DFT results

WMoTeSe3, sheet | DFT (PBEsol) | ionization potential (IP) 5.08 eV
SnO2 [P3121], (0001) surface, 10.4 Å film | DFT (PBEsol) | ionization potential (IP) 7.35 eV; vs observed: SnO2 (P42/mnm): ionisation energy 7.9 eV
magnesium metasilicate, thin (100)-oriented layer, ca. 10 Å thick, in the ordered crystal's own setting, outermost Si sites occupied by Sn | DFT (PBEsol) | ionization potential (IP) 6.42 eV
germanium-III, (001) facet, 5.3-Å-thick slab passivated with hydrogen | DFT (PBE) | ionization potential (IP) 5.22 eV
CaMgC4 [Cm], (010) surface, 3.7 Å film | PBEsol+D3 | ionization potential (IP) 6.74 eV
rhombohedral In₄AlP₃As₂ [R3m], (112̄0) facet, slab thickness = 6.3 Å | DFT (PBE) | ionization potential (IP) 5.19 eV
orthorhombic Al₃PAs₂ [Imm2], (010) facet, slab thickness = 18.0 Å | LAK | ionization potential (IP) 5.79 eV
cubic hafnium oxysulfide [P2₁3], (001) facet, slab thickness = 11.3 Å | DFT (PBEsol) | ionization potential (IP) 5.09 eV
rhombohedral ordered Sc₀.₅In₀.₅N [R3̄m], (101̄0) facet, slab thickness = 3.8 Å | DFT (PBE) | ionization potential (IP) 4.45 eV
hexagonal SnSSe [P6₃mc], ultrathin sheet, 1L | HSE06@PBE (remark: doubtful) | ionization potential (IP) 6.77 eV
monoclinic Bi₃AsSe₆ [Cm], ultrathin sheet, 2 monolayers | DFT-LDA (remark: doubtful) | ionization potential (IP) 5.55 eV
TaNbSe₂S₂I₄, ultrathin sheet | LDA+SOC | ionization potential (IP) 5.23 eV
trigonal ordered Cd₀.₅Zn₀.₅Se [P3m1], (112̄0) facet, slab thickness = 4.2 Å | DFT (PBEsol) | ionization potential (IP) 6.04 eV
trigonal copper gallium sulfide [P3m1], (112̄0) facet, slab thickness = 7.5 Å | DFT (PBEsol) | ionization potential (IP) 5.24 eV
Zn2SSe [R3m], (11-20) surface, 3.9 Å film | DFT (PBEsol) | ionization potential (IP) 5.93 eV
cubic NaAgO [F4̄3m], (110) facet, slab thickness = 4.0 Å | DFT (PBE) | ionization potential (IP) 4.80 eV